1. BeMgCd2TeSe3 (Cm, No. 8): HSE06 (remark: doubtful: it includes the strain energy of another functional's geometry) energy relative to the composition-weighted average of BeMgCd2Te4 and BeMgCd2Se4 in their P-42m forms 15.19 meV atom⁻¹